Within r²SCAN+U, V14Ti5O24 (space group P-3m1) is found to have a mean atomic volume of 11 Å3/atom.
Within r2SCAN meta-GGA, PtCs2 (space group P-3m1) is found to have a mean atomic volume of 46 Å3/atom.
TiCoN (space group P4/nmm) was studied in DFT (PBEsol), where its mean atomic volume equals 10 Å3/atom.
AlAg5S4 (space group P-421m) was studied in r²SCAN+rVV10, where its mean atomic volume equals 20 Å3/atom.